CdZn4Se4S (space group No. 44) (temperature: 300) was studied in Boltzmann equation in PBEsol, where its average lattice thermal conductivity at 300 K from the Boltzmann transport equation (PBEsol) equals 9.64 W/(m K), its smallest eigenvalue of κ_lat (PBEsol, phonon BTE, T = 300 K) equals 8.37 W/(m K), its lattice thermal conductivity anisotropy κ_max/κ_min at 300 K (PBEsol, BTE) equals 1.27, its average phonon linewidth-to-frequency ratio at 300 K from the Boltzmann transport equation with PBEsol equals 1.40 % and its coherence fraction κC/κL at 300 K (PBEsol, BTE) equals 2.00 %.

Within Boltzmann equation in PBEsol, Cd3Te2Se (space group No. 9) (temperature: 300) is found to have an average lattice thermal conductivity at 300 K from the Boltzmann transport equation (PBEsol) of 4.06 W/(m K), a smallest eigenvalue of κ_lat (PBEsol, phonon BTE, T = 300 K) of 3.81 W/(m K), a lattice thermal conductivity anisotropy κ_max/κ_min at 300 K (PBEsol, BTE) of 1.12, an average phonon linewidth-to-frequency ratio at 300 K from the Boltzmann transport equation with PBEsol of 3.26 % and a coherence fraction κC/κL at 300 K (PBEsol, BTE) of 3.61 %.

Within Boltzmann equation in PBEsol, Ca2PbSi3O9 (space group P-1) (temperature: 300) is found to have an average lattice thermal conductivity at 300 K from the Boltzmann transport equation (PBEsol) of 1.74 W/(m K), a smallest eigenvalue of κ_lat (PBEsol, phonon BTE, T = 300 K) of 1.46 W/(m K), a lattice thermal conductivity anisotropy κ_max/κ_min at 300 K (PBEsol, BTE) of 1.50, an average phonon linewidth-to-frequency ratio at 300 K from the Boltzmann transport equation with PBEsol of 2.72 % and a coherence fraction κC/κL at 300 K (PBEsol, BTE) of 23.43 %.

wurtzite-derived Mg2PN3 (temperature: 300, grain: 20) was studied in Boltzmann equation in PBEsol, where its average lattice thermal conductivity at 300 K from the Boltzmann transport equation (PBEsol) equals 25.60 W/(m K), its smallest eigenvalue of κ_lat (PBEsol, phonon BTE, T = 300 K) equals 20.86 W/(m K), its lattice thermal conductivity anisotropy κ_max/κ_min at 300 K (PBEsol, BTE) equals 1.42, its average phonon linewidth-to-frequency ratio at 300 K from the Boltzmann transport equation with PBEsol equals 0.96 %, its coherence fraction κC/κL at 300 K (PBEsol, BTE) equals 1.58 % and its orientation-averaged lattice thermal conductivity κ_lat including grain-boundary scattering (d = 20 nm, T = 300 K, PBEsol-BTE) equals 7.81 W/(m K).